Calculated properties

Calculations on a surface Ni atom (bonded to 4 Si, and to 2 C of the adsorbate; 0.2 Å above the adsorbate-free surface's top heavy atom) beside intact adsorbed pyridine on bare, unpassivated NiSi(010) (space group No. 62, Pnma setting, b shortest) (surface coverage 0.89 nm⁻²) with PBEsol ΔSCF on r2SCAN+rVV10 geometries (remark: its lab check passed, but had no case like this; the thin slab distorts; the surface is metastable, as it has a lower form; its calibration, in a metal, may not carry over) yield a BE(Ni 2p3/2) relative to the Fermi edge with single-line experimental calibration of 853.17 eV.

With PBEsol ΔSCF on r2SCAN+rVV10 geometries, we obtain for a surface Ni atom (bonded to 6 Al and 3 Ni, and to P of the adsorbate; 0.2 Å below the adsorbate-free surface's top heavy atom; one of 2 alike) beside reacted PCl3 (split into P (on Al and Ni) and 3 × Cl (on Al and Ni)) on clean NiAl(110) (surface coverage 1.08 nm⁻²) (remark: its lab check passed, but had no case like this; other products may be lower) a BE(Ni 2p3/2) relative to the Fermi edge with single-line experimental calibration of 852.82 eV and a Ni 2p3/2 binding energy shift relative to the substrate peak of -0.05 eV.